Calculated properties

We ran HSE on Ta in an interstitial position (Taᵢ) in Al₇ScN₈ [Cm] (ordered alloy) (remark: a lower state may be missing; this method missed its lab check on levels) and found that its PL band width W(300 K) for hole capture by the +2 state is 0.58 eV.